Calculated properties

[r2SCAN + T-matrix] sapphire (alumina), substitutional N impurity at the O site (N_O), q = +5, N displaced from the lattice site on relaxation, similar to a vacancy–interstitial complex (remark: not checked against measurements; the defect's scattering is probably a little low; a charged defect's resonance can depend on the cell's size): lowest resonant phonon-scattering frequency (sharp or broad, from the scattering phase shifts) = 5.0 THz